Calculated properties

Q: What does RPBE on r2SCAN geometries give for Zn migration by the vacancy mechanism in IrAl [Pm-3m] (on Al's site, paired with a vacancy of Al) (remark: not checked against measurements)?
A: The solute–vacancy binding energy (positive = attractive) is -0.10 eV.

Task: estimate the HSE06-D3(BJ) on r2SCAN+rVV10 geometries result for an antiparallel bilayer of CdI2-type ZnBr2 in AbC CbA stacking (stacking order: bottom → top, anions: uppercase) (remark: not checked against measurements; sensitive to the layer spacing, which this method didn't relax).
Answer: relative energy ΔE (reference: AbC AcB stacking) 66.11 meV per unit cell

Q: What does r2SCAN give for MoSi2 [#180] (C40-type, sheared along [01-10] on the (0001) plane, remaining stresses relaxed to zero) (remark: treated as a metal, though r2SCAN gives it a small gap)?
A: The length of the most stretched Mo–Si bond at 17.5% shear strain is 2.797 Å, the length of the most stretched Mo–Si bond at 21% shear strain is 2.860 Å, the length of the most stretched Mo–Si bond at 22.3% shear strain is 2.871 Å, the length of the most stretched Mo–Si bond at 24.5% shear strain is 2.898 Å and the length of the most stretched Mo–Si bond at 28% shear strain is 2.711 Å.

Task: estimate the rev-vdW-DF2 result for the band of the C-H stretch of CH2 bonded to C and N (the 2nd highest in wavenumber of 3 such; one mode per cell) at the reacting site after the step O-H* + SiMe3(NC4H8) → O-SiMe2(NC4H8)* + CH4 on amorphous SiO2 with 4.1 OH per nm² (1.5 nm² cell) (remark: such values missed their lab check in r2SCAN+rVV10; one small patch, and a learned potential made the glass; the product may have lower forms).
Answer: harmonic frequency 2937 cm⁻¹

Q: What does transition-state theory with Eckart tunneling on ωB97M-V//ωB97X-D3(BJ) give for the gas-phase protolysis Pt(CH3)2CpCl + HCl → Pt(CH3)CpCl2 + CH4 (remark: this method missed its lab check on rates)?
A: The log10 k at 100 °C (high-pressure limit, k in cm³ molecule⁻¹ s⁻¹) is -32.5, the log10 k at 200 °C (high-pressure limit, k in cm³ molecule⁻¹ s⁻¹) is -28.4, the log10 k at 300 °C (high-pressure limit, k in cm³ molecule⁻¹ s⁻¹) is -25.8 and the log10 k at 400 °C (high-pressure limit, k in cm³ molecule⁻¹ s⁻¹) is -23.9.

Q: What does r2SCAN give for C on Si's site near the interface of nitrided SiO2 on the polar faces of 4H-SiC (6.4 Å into the 4H-SiC from interface 2, the C face, (000-1), of 4H-SiC against nitrided SiO2, at a site bonded to 4 C, Fermi level at the VBM of 4H-SiC, against graphite and Si) (remark: one site in one model; not checked against measurements)?
A: The E^f (q = 0) is 3.89 eV.

Q: What does PBEsol give for anatase TiO2 with 1 Dy for Ti and 1 Ta for Ti in 16 formula units (lowest arrangement found, stress-free, space group P1, the ideal anatase cell's axes a ≤ b) (remark: the same calculation in PBEsol on the r2SCAN+rVV10 structure missed its lab check)?
A: The clamped-ion permittivity ε∞,a is 6.38, the electronic dielectric constant ε∞ along b is 6.41 and the high-frequency dielectric constant along c is 5.86.

Task: estimate the HISS result for a substitutional Sc impurity at the Hf site in HfZrO4 [#7] (spin state with total moment 2 μB for defect charge +1 and 1 μB for defect charge 0) (remark: the same atoms are lower as another defect; the host also self-traps holes; such barriers missed their lab check, and real ones can be far lower).
Answer: classical hole trapping barrier from configuration-coordinate potential energy curves, defect charge 0 before capture 0.02 eV and Marcus barrier for hole capture in charge state 0 0.02 eV